- alpha-tungsten monoboride [I4₁/amd, tetragonal], -2% biaxial strain in the (001) plane: MACE-MPA-0 (machine-learned potential) E_strain 17.38 meV per atom, mean in-plane normal stress in the tension-positive convention -13.04 GPa
- rhombohedral ordered Ge₀.₉Si₀.₁ [R3m, rhombohedral], -3.6% biaxial strain in the (0001) plane: DFT (PBEsol) E_strain 33.84 meV per atom, mean in-plane normal stress in the tension-positive convention -7.132 GPa
- monoclinic Hf₂ZrNiSi₄ [Pm, monoclinic], -1% uniaxial strain along [010]: MACE-MPA-0 (machine-learned potential) E_strain 0.760 meV per atom, longitudinal stress in uniaxial tension (+) or compression (−) -1.510 GPa
- rhombohedral ordered Mg₀.₂Cd₀.₂Zn₀.₆O [R3m, rhombohedral], -1.5% biaxial strain in the (10-10) plane: SevenNet-l3i5+D3(BJ) (machine-learned potential) E_strain 3.072 meV per atom, mean in-plane normal stress in the tension-positive convention -2.531 GPa
- Sn₃MgO₄, two-dimensional structure, +1.5% biaxial strain in its plane: DFT (PBEsol) E_strain 3.843 meV per atom, average in-plane stress σ2D (+ tensile, − compressive) 1.173 N/m
- rhombohedral scandium orthoaluminate (ScAlO₃) [R32, rhombohedral], -2% biaxial strain in the (0001) plane: rigid-ion Morse (force field) E_strain 11.60 meV per atom, mean in-plane normal stress in the tension-positive convention -9.397 GPa
- orthorhombic TiNbMo₂ [Imm2, orthorhombic], +1.6% biaxial strain in the (001) plane: PET-OMat-S (machine-learned potential) E_strain 5.941 meV per atom, mean in-plane normal stress in the tension-positive convention 3.373 GPa
- α-aluminium trifluoride [R3̄c, rhombohedral], +1.5% shear strain between [1-100] and [11-20]: PET-MAD-S 1.6 (machine-learned potential) E_strain 0.605 meV per atom, shear stress 1.200 GPa
- trigonal In₃GaAl₂Sb₆ [P3m1, trigonal], -1.5% biaxial strain in the (11-20) plane, other dimensions held: PET-OMat-S (machine-learned potential) E_strain 4.779 meV per atom, mean in-plane normal stress in the tension-positive convention -1.577 GPa
- rhombohedral BaTiO3 [R3m], -1.5% biaxial strain in the (0001) plane: DFT (PBE) E_strain 5.942 meV per atom, mean in-plane normal stress in the tension-positive convention -4.548 GPa
- HfZrTi2O8 [C222], +2% biaxial strain in the (100) plane, other dimensions held: CHGNet 0.3.0 (machine-learned potential) E_strain 11.04 meV per atom, mean in-plane normal stress in the tension-positive convention 6.551 GPa
- tetragonal Ba₂TiSnO₆ [P4mm, tetragonal], -1.5% uniaxial strain along [110]: PET-MAD-S 1.6+D3(BJ) (machine-learned potential) E_strain 2.418 meV per atom, longitudinal stress in uniaxial tension (+) or compression (−) -3.929 GPa